Computed values

At the DFT (PBEsol) level, Al substitution for Mo at the (114)[1$\bar{1}$0] symmetric tilt GB in C11b-type MoSi$_{2}$ (solute coverage of one atom per 0.81 nm²) (remark: not checked against measurements) shows an energy change on moving the solute from a substitutional site in bulk MoSi$_{2}$ to the most stable segregation site of -1.35 eV.
At the RPBE level, Cu substituting for Si at the coincidence interface of tetragonal MoSi$_{2}$(110) with N-terminated TiN(111) (Γ = 1/0.71 atoms/nm², 4:9 interface supercell, twisted by 0.1°, TiN lattice strained 0.9% and 0.6%) (remark: not checked against measurements; an idealized interface, with no sites tried inside the TiN; the solute relaxes over 1 Å off that site) shows an energy change on moving the solute from a substitutional site in bulk MoSi$_{2}$ to the most stable segregation site of -0.29 eV.